Computed values

When tetragonal Rh2PdSn (I4/mmm) is calculated with DFT-r2SCAN, the absorption of a small sphere in water (400 to 700 nm) is 16 μm²/μm³ and the absorption of a small sphere in water (700 to 1350 nm) is 4.3 μm²/μm³.
When monoclinic NaLiIn2I4 (P2/m) is calculated with r2SCAN+rVV10, the quadrupole coupling size (Li) is 0.0071 MHz and the highest NQR line (Li) is 0.0036 MHz.
We ran DFT-r2SCAN on Ba3CuTc2O9 (C2/m) and found that its volume is 13 Å³ per atom.
We ran DFT-r2SCAN on Na8Ga2O7 (P21/c) and found that its electron mass (at 7° from a) is 0.39 m_e and its electron mass (across that direction) is 0.40 m_e.